formula & symmetry & theory & result \\
\hline
Ba2GaNbO6 & P63/mmc & r2SCANh & average volume per atom 13.4 A^3/atom \\
BaPbBr4 & P-1 & HSE06 & theoretical VBM–CBM gap 4.42 eV \\